Compound	Symmetry	Theory	Result
La3ZrO	Pm-3m	r2SCAN+rVV10	per-atom electron population of the occupied La(5d) states 2.2; normalized first moment of the occupied La 5d projected density of states about E_F -1.33 eV; per-atom electron population of the occupied La(4f) states 0.2; normalized first moment of the occupied La 4f projected density of states about E_F -1.79 eV; per-atom electron population of the occupied Zr(4d) states 2.7; normalized first moment of the occupied Zr 4d projected density of states about E_F -0.82 eV
CeMn3Cr4O12	Im-3, cubic	r2SCAN+U	theoretical lowest direct bandgap 1.47 eV
C2H8Cl3MnN	P21/c	r2SCAN+rVV10	enthalpy of formation -0.65 eV atom⁻¹
MoSAt	F-43m	r2SCAN+rVV10	Bader volume averaged over Mo sites 14.3 Å³; Bader volume averaged over S sites 24.7 Å³; Bader volume averaged over At sites 35.4 Å³
CoAuSe4	P2/m	DFT-r2SCAN	elastic stiffness constant C44 51.4 GPa; elastic stiffness constant C55 28.0 GPa; elastic stiffness constant C66 38.9 GPa; elastic stiffness constant C15 4.4 GPa; elastic stiffness constant C25 -20.1 GPa; elastic stiffness constant C35 -13.7 GPa
Sr6Si2NCl	Fm-3m, cubic	r2SCAN+rVV10	V/N 29.7 Å³ per atom
SrMgBiI	R-3m, rhombohedral	r2SCAN+rVV10	enthalpy of formation -1.19 eV atom⁻¹
Tl3Mn2Se4	C2/c, monoclinic	r2SCAN+rVV10	enthalpy of formation -0.61 eV atom⁻¹
Ca3Pd4Ga2	C2/m, monoclinic	DFT-r2SCAN	elastic stiffness constant C44 33.8 GPa; elastic stiffness constant C55 16.2 GPa; elastic stiffness constant C66 22.8 GPa; elastic stiffness constant C15 0.4 GPa; elastic stiffness constant C25 6.3 GPa; elastic stiffness constant C35 2.6 GPa
La2IrAl3	P63/mmc	DFT-r2SCAN	per-atom electron population of the occupied Al(3p) states 2.1; normalized first moment of the occupied Al 3p projected density of states about E_F -2.95 eV
TlBaNbSe4	P2_1/m, monoclinic	r2SCAN+rVV10	theoretical lowest direct energy gap with spin–orbit effects 1.95 eV
Sb17S27	P1, triclinic	r2SCAN+rVV10	enthalpy of formation -0.24 eV atom⁻¹
Sc2RhAl3	R-3m, rhombohedral	DFT-r2SCAN	Sc 3d PDOS at E_F (states/eV/Sc atom) 0.95; Rh 4d PDOS at E_F (states/eV/Rh atom) 0.45; Al 3p PDOS at E_F (states/eV/Al atom) 0.25
Y3Ag3Zn8	Immm, orthorhombic	DFT-r2SCAN	width of the photon-energy range with hyperbolic dispersion 0.00 eV; average imaginary part of the interband relative permittivity (800–2500 nm) 51
KScSnBr6	P-31c, trigonal	DFT-HSE06	theoretical VBM–CBM gap 3.68 eV
Rb2SnBr2Cl4	I4/mmm, tetragonal	r2SCAN+rVV10	main component V_zz of the EFG tensor at Br 35.0 ×10²¹ V/m²; asymmetry parameter η of the Br EFG tensor 0.00; magnitude of the Br quadrupole coupling constant 261 MHz; highest NQR transition frequency for Br 131 MHz; main component V_zz of the EFG tensor at Cl 15.9 ×10²¹ V/m²; asymmetry parameter η of the Cl EFG tensor 0.02